DFT results

Pd2In (space group No. 62), (100) single crystal, transport along [010], fully diffuse surface scattering (p = 0); r²SCAN + a Boltzmann size-effect model (remark: not checked against measurements; its bulk resistivity comes from a calculation that missed its lab check); film resistivity ρ at t = 5 nm, T = 295 K: 18.6 μΩ·cm; film resistivity ρ at t = 10 nm, T = 295 K: 14.2 μΩ·cm; film resistivity ρ at t = 20 nm, T = 295 K: 11.9 μΩ·cm
LiIr3 (space group No. 44), grain-boundary-free, perfectly rough surfaces (p = 0), orientationally averaged; r²SCAN + a Boltzmann size-effect model (remark: not checked against measurements; its bulk resistivity comes from a calculation that missed its lab check); film resistivity ρ at t = 5 nm, T = 295 K: 25.3 μΩ·cm; film resistivity ρ at t = 10 nm, T = 295 K: 20.7 μΩ·cm; film resistivity ρ at t = 20 nm, T = 295 K: 18.4 μΩ·cm; film resistivity ρ at t = 50 nm, T = 295 K: 17.1 μΩ·cm